crystal; space group; system; theory; remark; result
AgBi; P6_3/mmc; -; r²SCAN; -; Fermi velocity averaged over the Fermi surface 8.882 10⁵ m/s
simple cubic Si; -; -; r²SCAN; doubtful; Fermi velocity averaged over the Fermi surface 13.52 10⁵ m/s
WNiCoCu; F-43m; -; WC; -; "Fermi velocity averaged over the Fermi surface 2.177 10⁵ m/s; spin polarization near E_F -12.82 %"
HfPo; F-43m; -; WC; doubtful; Fermi velocity averaged over the Fermi surface 2.467 10⁵ m/s
YGa3; Pm-3m; -3% biaxial strain parallel to (001), zero out-of-plane strain; LDA; doubtful; Fermi velocity averaged over the Fermi surface 7.132 10⁵ m/s
NbSe; P4/nmm; -; GGA-PBEsol; doubtful; Fermi velocity averaged over the Fermi surface 3.895 10⁵ m/s
anti-CdI2-type Ta2C; -; -4.5% biaxial strain parallel to (10-10), zero out-of-plane strain; v2-sregTM; doubtful; Fermi velocity averaged over the Fermi surface 4.269 10⁵ m/s
RuIr; P-3m1; -; GGA-PBEsol; -; Fermi velocity averaged over the Fermi surface 5.232 10⁵ m/s